Computed values

titanium disilicide (space group Cmcm), C at a vacancy trap on the Si sublattice, lowest-energy Si site, C coordinated by 2 Si and 2 Ti by RPBE on rescaled r²SCAN geometries (remark: not checked against measurements) → binding energy of interstitial carbon to the vacancy excluding ZPE (positive for attraction) 1.00 eV, trapping energy of interstitial carbon at the vacancy (positive if trapping is favourable, including r2SCAN zero-point energy) 1.05 eV
MoN (space group Pnma), C trapped at a vacancy of N, C next to 6 Mo by PBEsol on rescaled r²SCAN geometries (remark: not checked against measurements) → binding energy of interstitial carbon to the vacancy excluding ZPE (positive for attraction) 4.57 eV, trapping energy of interstitial carbon at the vacancy (positive if trapping is favourable, including r2SCAN zero-point energy) 4.57 eV
ruthenium dioxide (space group P42/mnm), C at a vacancy trap on the O sublattice, C coordinated by 3 Ru by DFT (r2SCAN) (remark: not checked against measurements; run without spin, though r2SCAN would give the crystal moments) → binding energy of interstitial carbon to the vacancy excluding ZPE (positive for attraction) 2.62 eV, binding energy Eb between the vacancy and the C interstitial (zero-point vibrations included, positive if binding is favourable) 2.68 eV